Simulation summary

Within PBEsol, Hf₆InPb (P6̄m2) (remark: doubtful: the cell and its end members may not have kept one structure) is found to have an energy of mixing from Hf3In and Hf3Pb in the P63/mmc structure of -4.310 meV/atom.